{"compound": "CoNiSi2", "space_group": "Pmc21", "system": "(010) surface, 11.5 Å film", "method": "DFT-PBEsol", "surface energy [J/m²]": 3.30}